DFT results

crystal  symmetry  case  theory  specific surface energy [J/m2]
Cs₂Pt₄CdZn(100)  Pmma  another cut  DFT-PBE  0.44
OsGa₂(131)  Fddd  -  r²SCAN+rVV10  2.07